Simulation summary

compound & space group & method & CBM effective mass [m₀] \\
\hline
orthorhombic Hg3ZnSeTe3 & Pmm2, no. 25 & HISS & 0.05 \\
monoclinic In4AlSb3P2 & Cm, no. 8 & r²SCAN+D3(BJ) & 0.05 \\
tetragonal NaMg2InSe4 & I-42m, no. 121 & r2SCAN & 0.24 \\
GaAl2B2As5 & R3m & TPSS & 0.22 \\